Computed values

According to PET-OMat-S (machine-learned potential), TaNi3Si2 (C2/m) has a compression modulus of 196 GPa.

At the GGA-PBEsol level, Sc5AsTe4 (Immm) shows a compression modulus of 73 GPa.

At the PET-OMat-S (machine-learned potential) level, Ru5NiAl6 (Cmmm) shows a compression modulus of 188 GPa.

According to MACE-MPA-0 (machine-learned potential), Ag2AuCu5 (Imma) has a compression modulus of 117 GPa.

According to rev-vdW-DF2, SnTiBr6 (C2/m) has a compression modulus of 20 GPa.

According to GGA-PBEsol, NaCaLaBr6 (P3) (at the lattice parameters of NaPbLaBr6) has a compression modulus of 31 GPa.

At the BLYP level, Ca2MgS3 (P-3m1) shows a compression modulus of 58 GPa.

According to PET-OMat-S (machine-learned potential), LiZr2Mo (P4/mmm) has a compression modulus of 58 GPa.

At the PET-MAD-S 1.6+D3(BJ) (machine-learned potential) level, InGa4P4Sb (Imm2) shows a compression modulus of 71 GPa.

At the r2SCAN meta-GGA level, Mg4IrCu3 (P4/mmm) shows a compression modulus of 92 GPa.

At the BEEF-vdW level, Pb2AlNbO6 (Fm-3m) shows a compression modulus of 167 GPa.

According to Stillinger-Weber (force field), Zn2Hg2SSe3 (P3m1) has a compression modulus of 64 GPa.